Calculated properties

| Compound | Symmetry | Case | Functional | Result |
|---|---|---|---|---|
| Ga$_5$Sb$_3$Se$_3$ | Pmm2 | - | HSE06 hybrid DFT | energy of formation -0.42 eV/atom |
| Li$_2$SrSiSSe$_3$ | Cm | - | HSE06 hybrid DFT | calculated band gap 3.01 eV |
| Te$_2$Se | R3m | (0001)-plane biaxial strain: -2% | HSE06+D3(BJ) | calculated band gap 0.80 eV |
| Cd2Mg2SeS3 | C2 | - | HSE06 hybrid DFT | calculated smallest direct gap 2.987 eV |
| CdZnSe2 | P63mc | - | r2SCAN meta-GGA | lowest optical phonon at the zone centre (negative if imaginary) 30.52 cm⁻¹; mean lattice thermal conductivity at 300 K 5.412 W/(m K); lattice thermal conductivity across the c axis at 300 K 5.709 W/(m K); mean lattice thermal conductivity at 300 K with a single isotope of each element 5.547 W/(m K) |
| BiLiOSe | P4/nmm | - | r2SCAN+D3(BJ) | density 7.414 g/cm³; mean distance to the nearest neighbour 2.421 Å; lattice constant a 3.954 Å; lattice constant c 8.907 Å; mean distance from the Li site to its 8 nearest neighbours 2.655 Å |
| Al$_2$NiSc | Cmcm | - | r2SCAN meta-GGA | volume 15.8 Å³/atom |
| PdFrH | Cmcm | - | GGA-PBEsol | calculated smallest direct gap 0.915 eV |